{"formula": "thiophene adsorbed on amorphous SiO2 with 4.1 OH per nm²", "case": "coverage 0.69 per nm², intact", "xc": "r²SCAN+rVV10", "remark": "one small patch, and a learned potential made the glass; the surface is metastable, as it has a lower form", "shortest H···S hydrogen-bond distance (surface O-H donor) [Å]": 2.40}
{"formula": "amorphous phase of In-Ga-Zn-O with 1:1:2 cation stoichiometry", "case": "O atom (neighbours Zn at 1.90 Å (which has 4 O), Zn at 2.17 Å (5 O), In at 2.20 Å (4 O), In at 2.34 Å (6 O); 2.48 Å from the defect) at interstitial H (charge -1; as H on metal; nearest metals Zn at 1.8 Å, In at 1.9 Å, Zn at 2.9 Å, Ga at 3.0 Å and Zn at 3.2 Å)", "xc": "LAK ΔSCF on r²SCAN geometries", "remark": "not checked against measurements; a learned potential made the glass; usually not the lowest form at this charge; without the cell's charged background, about 0.2 eV higher per unit of positive charge", "O 1s core-level binding energy shift relative to the O average in the defect-free film [eV]": -0.78}